DFT results

r²SCAN gives Hf<sub>2</sub>ZrNiPd<sub>3</sub>As<sub>4</sub> [Pm] a field gradient Vzz (Zr) of 4.86 ×10²¹ V/m², a field gradient's asymmetry (Zr) of 0.55, a quadrupole coupling size (Zr) of 20.7 MHz, a highest NQR line (Zr) of 5.89 MHz, a field gradient Vzz (Ni) of 3.80 ×10²¹ V/m² and a field gradient's asymmetry (Ni) of 0.40.